Simulation summary

At the r²SCAN+rVV10 level, the band of the twist of SiH2 bonded to C and Si (mixed with the rock of CH3 bonded to Si; one mode per cell) at the reacting site after the step SiH3CH3(g) → SiH2CH3* + H* (at an adatom and the nearest rest atom (bare Si and bare Si)) on clean Si(111)-2×2 with adatoms (1.5 nm² cell) (remark: not checked against measurements; this method's intensities are noisy on Si and Ge, and weak ones by twofold or more; the product may have lower forms) shows an infrared intensity I_⊥ (per cell, field perpendicular to the surface plane) of 0.0 km/mol.